Simulation summary

formula & case & theory & remark & net per-cycle Ru growth at 300 °C [atoms/nm²] & net per-cycle Ru growth at 400 °C [atoms/nm²] \\
\hline
thermal ALD of Ru on Ru(0001) from Ru(chd)(CO)3, then HCHO & doses: 10 Pa for 2 s then 100 Pa for 10 s, with 5 s purges, chd: 1,3-cyclohexadiene & a mean-field microkinetic model on rev-vdW-DF2 (worse than guessing on published processes) & this model missed its lab check; the model has no sink for the precursor's carbon, so any that stays limits growth; no growth of Ru, with solid C favoured; that may be false, as this functional puts deposition too far uphill; a gap in growth may be false, as a full layer can jam in the model & 0.00 & 0.00 \\